* tetragonal Gd5In (P4/mmm, no. 123): r2SCAN (remark: doubtful: it relaxed to a cell whose proportions differ from the given one's by over 8%) ΔH_f -0.19 eV atom⁻¹
* rhombohedral ordered In0.5Al0.5N (R3m, no. 160): GW (G₀W₀@PBE) calculated min. direct gap 1.731 eV [lab value: In0.5Al0.5N (alloy, wurtzite, P63mc): optical gap = 2.56 eV (film, sputtered on sapphire, degenerate n-type 10^20-10^21 cm-3, Burstein-Moss shifted)]